Calculated properties

AlBNP (P-6m2), biaxially strained by +1.5% in the (0001) plane, cell otherwise fixed; RPBE+D3(BJ); calculated band gap: 0.49 eV
L12 Fe3Pt (Pm-3m), +2% uniaxial strain parallel to [001]; MEAM (force field); energy relative to the unstrained cell: 1.335 meV/atom; uniaxial stress, positive in tension: 1.784 GPa
HfNb2CN2 (P-3m1); DFT (PBEsol); energy of formation: -1.30 eV per atom
CsIF2 (R-3m); SevenNet-0 (machine-learned potential); elastic constant C11: 12.88 GPa; elastic constant C12: 8.02 GPa; elastic constant C13: 6.01 GPa; elastic constant C33: 43.70 GPa; elastic constant C44: -0.68 GPa
YCo4Al8 (I4/mmm); RPBE (remark: doubtful: it includes the strain energy of another functional's geometry); energy of formation: -0.49 eV per atom
GeS (P63mc); PET-OMAD-S (machine-learned potential) (remark: doubtful: it includes the strain energy of another functional's geometry); energy relative to the rocksalt structure: 151.5 meV/atom
Y2O2Te (I4/mmm), +2% biaxial strain in the (001) plane, other dimensions held; DFT (PBEsol); lowest optical phonon at the zone centre (negative if imaginary): 56.32 cm⁻¹; mean electronic relative permittivity: 7.378; long-wavelength refractive index (mean over directions): 2.716; birefringence (extraordinary less ordinary index): -0.425
CuMn7C2 (P4/mmm); MACE-MPA-0 (machine-learned potential) (remark: without LO-TO splitting); top optical phonon: 623 cm⁻¹